## CaLaNiN$_{2}$ (calcium lanthanum nickel nitride) [I4mm]
GGA-PBEsol results
atomic volume: 15.9 A^3/atom

## strontium zirconate [C2/c]
DD-r2SCANH with spin-orbit coupling results
calculated E$_{g}$: 6.67 eV

## ScRuMoO$_{6}$ (scandium ruthenium molybdenum oxide) [P$\bar{4}$2$_{1}$m]
r²SCAN results
magnetization M: 0.00 Bohr magnetons per atom

## Sc$_{2}$MoN (scandium molybdenum nitride) [P4mm]
r²SCAN results
magnetization M: 0.00 Bohr magnetons per atom

## CuCr4VS8 [F-43m], (311) surface
r²SCAN results
surface energy: 0.77 J/m^2

## Ru2OBr2Cl4 [Cm], (010) surface
r2SCAN+rVV10 results
surface energy: 0.87 J/m^2

## MnCo$_{2}$B$_{2}$ (manganese cobalt boride) [P$\bar{3}$m1]
r²SCAN results
crystallographic density D$_{x}$: 6.70 g/cm^3
energy above the lowest-energy combination of other phases: 311 meV atom⁻¹
atomization energy per atom: 5.04 eV per atom
Fermi-level density of states: 0.41 per eV per atom

## LiBe$_{4}$P$_{3}$ (lithium beryllium phosphide) [Cm]
AFQMC on cohesion (with the RPA's size correction) results
AFQMC atomization energy per atom: 3.74 eV per atom
correlation fraction of the cohesive energy (E$_{coh}$^corr/E$_{coh}$): 37 %

## GaAl2MoTe6 [C2/m]
r2SCAN+rVV10 results
calculated smallest direct gap: 0.64 eV

## Nb$_{4}$Mn$_{5}$Ge$_{3}$ (niobium manganese germanide) [C2/m], double counting: fixed, bands: pbesol, kelvin: 600
PBEsol+DMFT at 600 K with a fixed double counting results
share of the density of states projected onto magnetic ions at the poorer gap edge in dynamical mean-field theory (0 if there is no gap or a wide band sets it): 0.00 %

## Ga$_{3}$P$_{4}$ (gallium phosphide) [P$\bar{1}$]
r2SCAN+rVV10 results
formation energy per atom: -0.39 eV per atom

## SbAsSe$_{4}$ [C2]
r2SCAN+rVV10 results
formation energy per atom: -0.17 eV per atom